Q: What does PBE give for MgCdZn₆O₈ (Cm)?
A: The mean bond length at the Cd site for 4-fold coordination is 2.178 angstrom and the mean bond length at the Mg site for 4-fold coordination is 2.004 angstrom.

Q: What does LDA give for Mg₂CdCuZn₄O₈ (Pm)?
A: The mean bond length at the Cd site for 4-fold coordination is 2.157 angstrom and the mean bond length at the Cu site for 4-fold coordination is 1.936 angstrom.

Task: estimate the PBE result for MgCd₅SSe₂Te₃ (Cm).
Answer: mean bond length at the Cd site for 4-fold coordination 2.754 angstrom and mean bond length at the Mg site for 4-fold coordination 2.732 angstrom

Q: What does r²SCAN give for AgCdAsS3 (Cc)?
A: The mean bond length at the Cd site for 4-fold coordination is 2.582 angstrom.

Task: estimate the LDA result for MgCd2O3 (Cm).
Answer: mean bond length at the Cd site for 4-fold coordination 2.164 angstrom

Q: What does r²SCAN give for Cd₂HgZn₂Te₅ (Cm)?
A: The mean bond length at the Cd site for 4-fold coordination is 2.825 angstrom and the mean bond length at the Hg site for 4-fold coordination is 2.835 angstrom.

Task: estimate the r²SCAN result for ZnCd₃Se₂STe (Pm).
Answer: mean bond length at the Cd site for 4-fold coordination 2.671 angstrom and mean bond length at the Zn site for 4-fold coordination 2.501 angstrom

Task: estimate the PBEsol result for K₂ZnCdO₃ (P2₁).
Answer: mean bond length at the Cd site for 4-fold coordination 2.208 angstrom and mean bond length at the Zn site for 4-fold coordination 1.996 angstrom

Task: estimate the PBEsol result for CdHgS₂ (Cm).
Answer: mean bond length at the Cd site for 4-fold coordination 2.527 angstrom and mean bond length at the Hg site for 4-fold coordination 2.547 angstrom

Task: estimate the PBE result for Zn₃CdS₃Se (Amm2).
Answer: mean bond length at the Cd site for 4-fold coordination 2.551 angstrom

Q: What does PBE give for MgCdZn2O4 (Amm2)?
A: The mean bond length at the Cd site for 4-fold coordination is 2.201 angstrom.

Task: estimate the PBEsol result for Mg2Cd3O5 (Cm).
Answer: mean bond length at the Cd site for 4-fold coordination 2.194 angstrom